## monoclinic hafnium dioxide, defect pair of F on the O site and an O vacancy defect, O sites: CN = 4 to Hf, d_avg = 2.20 Å, and CN = 3 to Hf, d_avg = 2.08 Å, M = 1 μB (q = 0), 0 μB (q = -1)
HSE06 results
remark: such values missed their lab check
reorganization energy in charge state 0, from the optimized geometry of charge state -1: 0.72 eV
Huang–Rhys S of the final charge state 0 after a vertical transition at the geometry of charge state -1: 19
ħΩ (charge 0, 0/-1 configuration coordinate): 28 meV
reorganization energy in charge state -1, from the optimized geometry of charge state 0: 0.62 eV
Huang–Rhys S of the final charge state -1 after a vertical transition at the geometry of charge state 0: 16
ħΩ (charge -1, 0/-1 configuration coordinate): 27 meV

## 4H-SiC (P63mc), interstitial Fe, net spin 1 μB at charge -1 and 0 μB at charge -2
HSE06 results
remark: such values missed their lab check
reorganization energy in charge state -1, from the optimized geometry of charge state -2: 0.34 eV
Huang–Rhys S of the final charge state -1 after a vertical transition at the geometry of charge state -2: 5.0
ħΩ (charge -1, -1/-2 configuration coordinate): 59 meV
reorganization energy in charge state -2, from the optimized geometry of charge state -1: 0.32 eV
Huang–Rhys S of the final charge state -2 after a vertical transition at the geometry of charge state -1: 4.6
ħΩ (charge -2, -1/-2 configuration coordinate): 59 meV

## elemental silicon (Si), Re substitutional, μ_tot(q = 0) = 1 μB, μ_tot(q = -1) = 0 μB
r2SCAN results
remark: such values missed their lab check
reorganization energy in charge state 0, from the optimized geometry of charge state -1: 0.04 eV
Huang–Rhys S of the final charge state 0 after a vertical transition at the geometry of charge state -1: 1.3
ħΩ (charge 0, 0/-1 configuration coordinate): 35 meV
reorganization energy in charge state -1, from the optimized geometry of charge state 0: 0.05 eV
Huang–Rhys S of the final charge state -1 after a vertical transition at the geometry of charge state 0: 1.3
ħΩ (charge -1, 0/-1 configuration coordinate): 36 meV

## alpha-quartz silicon dioxide (P3₂21), Te on the O site, μ_tot(q = +3) = 1 μB, μ_tot(q = +2) = 2 μB
DD-r2SCAN results
remark: it has rearranged away from the named sites; an unsure charge correction; such values missed their lab check
reorganization energy in charge state +3, from the optimized geometry of charge state +2: 2.11 eV
reorganization energy in charge state +2, from the optimized geometry of charge state +3: 2.62 eV

## beta-trisilicon tetranitride, Rh on the Si site, μ_tot(q = 0) = 1 μB, μ_tot(q = -1) = 2 μB
HSE06 results
remark: such values missed their lab check
reorganization energy in charge state 0, from the optimized geometry of charge state -1: 0.70 eV
Huang–Rhys S of the final charge state 0 after a vertical transition at the geometry of charge state -1: 12
ħΩ (charge 0, 0/-1 configuration coordinate): 47 meV
reorganization energy in charge state -1, from the optimized geometry of charge state 0: 0.73 eV
Huang–Rhys S of the final charge state -1 after a vertical transition at the geometry of charge state 0: 13
ħΩ (charge -1, 0/-1 configuration coordinate): 47 meV

## gallium(III) nitride (GaN), Ni in an interstitial position, μ_tot(q = +1) = 1 μB, μ_tot(q = 0) = 0 μB
HSE06 results
remark: such values missed their lab check
reorganization energy in charge state +1, from the optimized geometry of charge state 0: 0.89 eV
Huang–Rhys S of the final charge state +1 after a vertical transition at the geometry of charge state 0: 34
ħΩ (charge +1, +1/0 configuration coordinate): 23 meV
reorganization energy in charge state 0, from the optimized geometry of charge state +1: 0.75 eV
Huang–Rhys S of the final charge state 0 after a vertical transition at the geometry of charge state +1: 26
ħΩ (charge 0, +1/0 configuration coordinate): 25 meV

## monoclinic ZrO2 (P21/c), Mo on Zr's site, net spin 2 μB at charge 0 and 3 μB at charge -1
r2SCAN results
remark: from an extrapolated curve; such values missed their lab check
reorganization energy in charge state -1, from the optimized geometry of charge state 0: 1.19 eV
Huang–Rhys S of the final charge state -1 after a vertical transition at the geometry of charge state 0: 34

## alpha-aluminium oxide (R3̄c), Br on the O site, net magnetization 1 μB (q = +2), 0 μB (q = +1), metastable geometry for q = +2
HSE06 results
remark: one charge is never the lowest (negative U); from an extrapolated curve; such values missed their lab check
reorganization energy in charge state +2, from the optimized geometry of charge state +1: 1.05 eV
Huang–Rhys S of the final charge state +2 after a vertical transition at the geometry of charge state +1: 27

## monoclinic indium gallium zinc oxide (InGaZnO₄) (P2/m), gallium–oxygen divacancy, cation-ordered structure, O site coordinated by 2 Ga + 2 Zn (mean distance 1.99 Å), total magnetic moment 2 μB for q = +1 and 1 μB for q = 0
DD-r2SCAN results
remark: one charge is never the lowest (negative U); such values missed their lab check
reorganization energy in charge state +1, from the optimized geometry of charge state 0: 1.08 eV
Huang–Rhys S of the final charge state +1 after a vertical transition at the geometry of charge state 0: 36
ħΩ (charge +1, +1/0 configuration coordinate): 25 meV
reorganization energy in charge state 0, from the optimized geometry of charge state +1: 1.35 eV
Huang–Rhys S of the final charge state 0 after a vertical transition at the geometry of charge state +1: 41
ħΩ (charge 0, +1/0 configuration coordinate): 29 meV